Computed values

DFT-r2SCAN predicts that HgZn3Se4 [Pmn21] has a mean static permittivity of 11.2, a mean polar phonon of 23 meV and a mean phonon of 18 meV. DFT-r2SCAN gives stannite Cu$_{2}$GeHgS$_{4}$ [I$\bar{4}$2m] a mean static permittivity of 15.4, a mean polar phonon of 22 meV and a mean phonon of 24 meV. DFT-r2SCAN gives AlBCu$_{2}$S$_{4}$ [I$\bar{4}$] a mean static permittivity of 8.5, a mean polar phonon of 58 meV and a mean phonon of 37 meV. DFT-r2SCAN predicts that anti-bixbyite Mg$_{3}$N$_{2}$ has a mean static permittivity of 9.7, a mean polar phonon of 81 meV and a mean phonon of 49 meV. DFT-r2SCAN gives ordered ZnTe$_{0.75}$Se$_{0.25}$ [P$\bar{4}$3m] a mean static permittivity of 10.2, a mean polar phonon of 27 meV and a mean phonon of 17 meV. DFT-r2SCAN gives ordered Sc$_{0.5}$Al$_{0.5}$N [Pmc2$_{1}$] a mean static permittivity of 11.7, a mean polar phonon of 93 meV and a mean phonon of 56 meV. DFT-r2SCAN gives zinc-blende CdTe [F-43m] a mean static permittivity of 10.5, a mean polar phonon of 21 meV and a mean phonon of 13 meV. Measurements on it find a static permittivity of 10.2 (zincblende, 300 K). DFT-r2SCAN predicts that ordered Mg$_{0.5}$Cd$_{0.5}$Te [R3m] has a mean static permittivity of 8.7, a mean polar phonon of 25 meV and a mean phonon of 16 meV. DFT-r2SCAN predicts that hexagonal InGaO3 [P63/mmc] has a mean static permittivity of 11.3, a mean polar phonon of 71 meV and a mean phonon of 45 meV. DFT-r2SCAN predicts that Al4SbAs3 [P-43m] has a mean static permittivity of 10.6, a mean polar phonon of 47 meV and a mean phonon of 29 meV. DFT-r2SCAN predicts that monoclinic AlNbO4 [C2/m] has a mean static permittivity of 12.2, a mean polar phonon of 93 meV and a mean phonon of 54 meV. As measured, AlNbO4 (C2/m) has a static permittivity of 12 (ceramic, at microwave frequency). DFT-r2SCAN predicts that CdCu$_{2}$GeS$_{4}$ [I$\bar{4}$2m] has a mean static permittivity of 10.9, a mean polar phonon of 31 meV and a mean phonon of 25 meV. DFT-r2SCAN predicts that wurtzite GaN [P6$_{3}$mc] has a mean static permittivity of 9.8, a mean polar phonon of 92 meV and a mean phonon of 53 meV. When it is measured, the static permittivity is 8.9 (300 K). DFT-r2SCAN predicts that CuOSeY [P4/nmm] has a mean static permittivity of 18.8, a mean polar phonon of 36 meV and a mean phonon of 26 meV. DFT-r2SCAN gives ordered GaAs$_{0.875}$P$_{0.125}$ [F$\bar{4}$3m] a mean static permittivity of 13.2, a mean polar phonon of 37 meV and a mean phonon of 24 meV. DFT-r2SCAN gives Al$_{6}$Ca$_{4}$O$_{13}$ [I$\bar{4}$3m] a mean static permittivity of 6.3, a mean polar phonon of 62 meV and a mean phonon of 54 meV. DFT-r2SCAN predicts that cooperite (PtS) has a mean static permittivity of 13.7, a mean polar phonon of 16 meV and a mean phonon of 31 meV. DFT-r2SCAN predicts that ordered InAs$_{0.5}$P$_{0.5}$ [I$\bar{4}$2d] has a mean static permittivity of 13.9, a mean polar phonon of 36 meV and a mean phonon of 22 meV. DFT-r2SCAN gives B$_{6}$Ba$_{3}$Ge$_{2}$O$_{16}$ [P$\bar{1}$] a mean static permittivity of 9.1, a mean polar phonon of 53 meV and a mean phonon of 66 meV. DFT-r2SCAN predicts that Ag$_{2}$MgS$_{4}$Sn [I$\bar{4}$] has a mean static permittivity of 8.5, a mean polar phonon of 34 meV and a mean phonon of 23 meV. DFT-r2SCAN gives Li$_{6}$N$_{4}$W [P4$_{2}$/nmc] a mean static permittivity of 8.9, a mean polar phonon of 84 meV and a mean phonon of 55 meV. DFT-r2SCAN gives rock salt OZn a mean static permittivity of 21.0, a mean polar phonon of 69 meV and a mean phonon of 34 meV. As measured, OZn (wurtzite, P63mc) has a static permittivity of 9. DFT-r2SCAN gives O$_{6}$SbSrTa [P$\bar{3}$1c] a mean static permittivity of 12.1, a mean polar phonon of 62 meV and a mean phonon of 45 meV. DFT-r2SCAN predicts that BaP$_{4}$Te$_{2}$ [Pnma] has a mean static permittivity of 14.9, a mean polar phonon of 13 meV and a mean phonon of 26 meV.